Simulation summary

Calculations on aqueous [Cu(C3H6NO3)(H2O)4]⁺ (octahedral, doublet, ligand bound by 1 amine N and 1 carboxyl O, protonated at alcohol O; ligand, in any protonation state: L-serinate) with ωB97M-V/SMD//B3LYP-D4 with 12 explicit outer waters yield a total IAO charge of the explicit outer hydration shell of 0.28 e.
Calculations on [PtCl2(OH)3(H2O)]− in water (S = 0 state in an octahedral environment) with ωB97M-V/SMD//B3LYP-D4 with 12 explicit outer waters yield a total IAO charge of the explicit outer hydration shell of -0.21 e.
With ωB97M-V/SMD//B3LYP-D4 with 12 explicit outer waters, we obtain for [In(HO2)(H2O)5]²⁺ dissolved in water (octahedral, singlet, ligand bound by 1 O, protonated at O; ligand, in any protonation state: peroxide) a total IAO charge of the explicit outer hydration shell of 0.69 e.
Calculations on [Co(NH3)4(H2O)2]³⁺ in aqueous solution (S = 0 state in an octahedral environment) with ωB97M-V/SMD//B3LYP-D4 with 12 explicit outer waters yield a total IAO charge of the explicit outer hydration shell of 0.55 e.
With ωB97M-V/SMD//B3LYP-D4 with 12 explicit outer waters, we obtain for [VOF4(H2O)]2− in water (oct., spin mult. 2) a total IAO charge of the explicit outer hydration shell of -0.41 e.
Calculations on [Ni(C2H4N4)(H2O)5]²⁺ dissolved in water (octahedral, triplet, ligand bound by 1 ring N, protonated at ring N; ligand, in any protonation state: 3-amino-1,2,4-triazole) with ωB97M-V/SMD//B3LYP-D4 with 12 explicit outer waters yield a total IAO charge of the explicit outer hydration shell of 0.57 e.
With ωB97M-V/SMD//B3LYP-D4 with 12 explicit outer waters, we obtain for [Cu(C3H6NO2)(H2O)] dissolved in water (linear, singlet, ligand bound by 1 amine N; ligand, in any protonation state: β-alaninate) a total IAO charge of the explicit outer hydration shell of -0.04 e.
With ωB97M-V/SMD//B3LYP-D4 with 12 explicit outer waters, we obtain for aqueous [Cu(NO2)(H2O)5]⁺ (octahedral, doublet, ligand bound by 1 N; ligand, in any protonation state: nitrite) a total IAO charge of the explicit outer hydration shell of 0.39 e.
With ωB97M-V/SMD//B3LYP-D4 with 12 explicit outer waters, we obtain for aqueous [Pd(C2H7NO)(H2O)2]²⁺ (square planar, singlet, ligand bound by 1 alcohol OH and 1 amine N, protonated at coordinated alcohol O; ligand, in any protonation state: ethanolamine) a total IAO charge of the explicit outer hydration shell of 0.49 e.
Calculations on [Cu(C4H2O4)(H2O)3] dissolved in water (square pyramidal, doublet, ligand bound by 2 carboxyl O; ligand, in any protonation state: maleate) with ωB97M-V/SMD//B3LYP-D4 with 12 explicit outer waters yield a total IAO charge of the explicit outer hydration shell of 0.05 e.
Calculations on [In(C4H5O6)(H2O)5]²⁺ dissolved in water (octahedral, singlet, ligand bound by 1 carboxyl O, protonated at alcohol O ×2 and carboxyl O; ligand, in any protonation state: L-tartrate) with ωB97M-V/SMD//B3LYP-D4 with 12 explicit outer waters yield a total IAO charge of the explicit outer hydration shell of 0.70 e.
With ωB97M-V/SMD//B3LYP-D4 with 12 explicit outer waters, we obtain for [Cu(C5H5N)(H2O)4]²⁺ dissolved in water (square pyramidal, doublet, ligand bound by 1 ring N; ligand, in any protonation state: pyridine) a total IAO charge of the explicit outer hydration shell of 0.55 e.
Calculations on [MoO3(C6H4NO2)(OH)]2− in water (octahedral, singlet, ligand bound by 1 carboxyl O and 1 ring N; ligand, in any protonation state: picolinate) with ωB97M-V/SMD//B3LYP-D4 with 12 explicit outer waters yield a total IAO charge of the explicit outer hydration shell of -0.54 e.
With ωB97M-V/SMD//B3LYP-D4 with 12 explicit outer waters, we obtain for [Ru(NH2OH)2(H2O)4]³⁺ in aqueous solution (octahedral, doublet, ligand bound by 1 O on N and 1 amine N, protonated at O on N and amine N; ligand, in any protonation state: hydroxylamine) a total IAO charge of the explicit outer hydration shell of 0.79 e.
With ωB97M-V/SMD//B3LYP-D4 with 12 explicit outer waters, we obtain for aqueous [Fe(NO3)3(H2O)2] (pentagonal bipyramidal, sextet, ligand bound by 5 O; ligand, in any protonation state: nitrate) a total IAO charge of the explicit outer hydration shell of 0.27 e.
With ωB97M-V/SMD//B3LYP-D4 with 12 explicit outer waters, we obtain for aqueous [Co(HO2)(O2)(H2O)4] (octahedral, quintet, ligand bound by 2 O, protonated at O; ligand, in any protonation state: peroxide) (remark: a ligand is largely a radical, so the oxidation state is only formal) a total IAO charge of the explicit outer hydration shell of 0.06 e.